Calculated properties

Crystal	Symmetry	System	Functional	Surface energy per unit area [J m⁻²]
(10-10)-oriented C1 N1 Ti2 surface	P-3m1, #164	10.4 Å thick film	PBE	2.39
(010)-oriented orthorhombic platinum silicide surface	-	3.6 Å thick film	PBEsol	1.39